We ran PET-OMat-S (machine-learned potential) on LaScCu3Ni (P3m1) and found that its polycrystalline transverse sound velocity is 1.574 km s⁻¹ and its Debye temperature from elastic constants is 202.9 K.

We ran MACE-MPA-0 (machine-learned potential) on Ca2Y3LuO8 (Cm) and found that its polycrystalline transverse sound velocity is 2.871 km s⁻¹ and its Debye temperature from elastic constants is 395.9 K.

When Lu$_2$ScLaS$_6$ (Pmn2$_1$, no. 31) is calculated with PET-OMAD-S (machine-learned potential), the polycrystalline transverse sound velocity is 2.161 km s⁻¹ and the Debye temperature from elastic constants is 256.4 K.

We ran SevenNet-l3i5 (machine-learned potential) on Ni$_2$SnSeS$_2$ (C2/m, no. 12) and found that its polycrystalline transverse sound velocity is 1.821 km s⁻¹ and its Debye temperature from elastic constants is 226.2 K.

We ran PET-OMAD-S (machine-learned potential) on TaAgSe$_2$S (Cmc2$_1$, no. 36) and found that its polycrystalline transverse sound velocity is 1.880 km s⁻¹ and its Debye temperature from elastic constants is 233.4 K.

When SnGaPdSc$_3$ (I4/mmm, no. 139) is calculated with r2SCAN, the polycrystalline transverse sound velocity is 2.322 km s⁻¹ and the Debye temperature from elastic constants is 286.3 K.

We ran PET-OMat-S (machine-learned potential) on PtNiRh$_6$ (Cmmm, no. 65) and found that its polycrystalline transverse sound velocity is 3.131 km s⁻¹ and its Debye temperature from elastic constants is 431.6 K.

We ran r2SCAN on Sn$_4$YLa$_3$ (Cm, no. 8) and found that its polycrystalline transverse sound velocity is 2.237 km s⁻¹ and its Debye temperature from elastic constants is 235.7 K.

When GaAlLa$_2$O$_6$ (P2$_1$/c, no. 14) is calculated with HSE06, the polycrystalline transverse sound velocity is 3.491 km s⁻¹ and the Debye temperature from elastic constants is 518.0 K.

We ran MACE-MPA-0+D3(BJ) (machine-learned potential) on Li4Sn2SO5 (Cm) and found that its polycrystalline transverse sound velocity is 2.502 km s⁻¹ and its Debye temperature from elastic constants is 352.0 K.

When Mn$_6$BSiGe (P-6, no. 174) is calculated with MACE-MPA-0 (machine-learned potential), the polycrystalline transverse sound velocity is 3.479 km s⁻¹ and the Debye temperature from elastic constants is 511.6 K.

When Ga5P4As (I-4m2) is calculated with PBEsol, the polycrystalline transverse sound velocity is 3.399 km s⁻¹ and the Debye temperature from elastic constants is 409.6 K.